At the r2SCAN on HSE06 geometries level, a substitutional Al impurity at the Hf site (Al$_\text{Hf}$) in o-HfO$_2$ (space group Pca2$_1$, no. 29) (charge +1, spin 1, about C1 symmetry, nucleus: O with 3 Hf at 2.00 to 2.22 Å, 2.67 Å from the atom with the most spin) (remark: a lower, rearranged state exists; the electron may be partly the host's own; in a test radical the isotropic part was over 25% off the all-electron value) shows a ¹⁷O hyperfine coupling (A$_{xx}$ + A$_{yy}$ + A$_{zz}$)/3 of -6.64 MHz and a ¹⁷O anisotropic HFCC A$_{aniso}$ (A∥ = A$_{iso}$ + 2A_aniso) of -5.50 MHz.
According to HSE06, a F interstitial (F$_\text{i}$) in ZnGaInO$_4$ (space group P2/m, no. 10) (Ga and Zn ordered in rows, charge +2, spin 3/2, about Cs symmetry, nucleus: O with 1 Ga at 1.90 Å and 2 Zn at 1.98 to 2.02 Å, 6.61 Å from the atom with the most spin, mean of 2 alike) has a ¹⁷O hyperfine coupling (A$_{xx}$ + A$_{yy}$ + A$_{zz}$)/3 of -19.6 MHz, a ¹⁷O anisotropic HFCC A$_{aniso}$ (A∥ = A$_{iso}$ + 2A_aniso) of -19.2 MHz, a nuclear quadrupole coupling constant of ¹⁷O of -5.14 MHz, an asymmetry parameter η of 0.73, a N↑ − N↓ in the atom's Voronoi cell of 0.349 electrons and a local s-channel spin population (PAW-sphere projection) of 0.009 electrons.